Calculated properties

Formula  Symmetry  Case  Method  Remark  Energy of substitution [eV]
Cu2 Se4 Sn1 Zn1  I-42m, #121  point defect Te(Cu), 1 out of 8  r2SCAN meta-GGA  -  2.4
Rb2KTlBr4  P2/m  Te substituting for Br (next to 2 K, 3 Rb and 1 Tl), 1 in 16  DFT-LDA  doubtful: it includes the strain energy of another functional's geometry  3.3
Ag1 Ga1 Pt2  P4/mmm, #123  point defect Ge(Ga), 1 out of 8  r2SCAN+SOC  -  1.0
O7 Pb1 Ti3  P21/m, #11  point defect Sb(Pb), 1 out of 4  r2SCAN+rVV10  -  1.2
Ca2 Ge1 Sn1 Te4  P2/m, #10  point defect Sb(Sn), 1 out of 4  MACE-MPA-0 (machine-learned potential)  -  0.9
BaIn4Ga3  P4/mmm  Rb substituting for Ba, 1 in 4  DFT (PBEsol)  -  1.3
Al12 W1  Im-3, #204  point defect Ti(W), 1 out of 4  HSE06 hybrid DFT  -  0.5
Sb4 Te3  R-3m, #166  point defect Al(Sb) (6-fold site), 1 out of 16  WC  -  -0.6